With r²SCAN+rVV10, we obtain for layered hexagonal Al$_{0.67}$Sc$_{0.33}$N doped with 16.7 cat% Ga, held flat (wz (0001) in-plane lattice, ε$_{∥}$ = +1%, 1 SQS, Al$_{24}$Sc$_{16}$Ga$_{8}$N$_{48}$) (remark: not checked against measurements) a lattice constant a of 3.302 Å and a lattice constant c of 4.521 Å.
Calculations on 2H-WS2 (P63/mmc) with P on 2.08% of the S sites (7.7×10²⁰ cm⁻³) (bulk layered crystal, periodic array of neutral dopants, at the undoped r2SCAN+rVV10 lattice, no spin-orbit coupling) with TASK on r²SCAN+rVV10 geometries (remark: not checked against measurements) yield a band velocity relative to the undoped band's (corrected for the array's band folding, at the Fermi surface) of 0.96, a spectral weight kept by the unfolded band (at the Fermi surface) of 84 %, a share of the band on P (at the Fermi surface) of 6.2 % and a share of the band on the replaced atom before doping (at the Fermi surface) of 0.7 %.
Calculations on InP [F-43m] (in uniaxial strain normal to (110), lateral lattice held) with PBEsol (remark: not checked against measurements) yield an ideal strength in uniaxial strain (first peak of the true stress) of 13.4 GPa and an engineering tensile strain at the peak stress of 24 %.
Calculations on Ti-site co-substituted SrTiO$_{3}$ perovskite (1 In + 1 Ta, 4-f.u. cell) (minimum-energy configuration among those sampled, fully optimized, P1 symmetry, a ≤ b ≤ c in pseudocubic notation) with PBEsol on r²SCAN+rVV10 geometries (remark: this method missed its lab check) yield an optical permittivity along a of 5.14, an optical permittivity along b of 5.15 and an optical permittivity along c of 5.19.